Computed values

Crystal	Symmetry	Case	Method	Mean distance to the nearest neighbour [Å]	Distance between the film's outermost nuclei [Å]	Shortest distance between two atoms [Å]
Si<sub>2</sub>CGe(1 0 0) surface	Pmn2<sub>1</sub>	5.0 Å thick film	GGA-PBEsol	2.002	4.685	1.824